DFT results

At the r2SCANh level, Ca7Ag16BSe16 (Cm) shows a formation energy of -0.86 eV per atom.
At the r²SCAN level, Ir<sub>3</sub>Hf<sub>2</sub>Ca (P4/mmm, tetragonal) shows a formation energy of -0.87 eV per atom.
According to r²SCAN, Hf<sub>8</sub>Sc<sub>24</sub>N<sub>32</sub>Br (Cm, monoclinic) (spin-paired calculation) has a formation energy of -2.02 eV per atom.
At the r²SCAN level, GaPdMg<sub>4</sub> (F-43m, cubic) shows a formation energy of -0.34 eV per atom.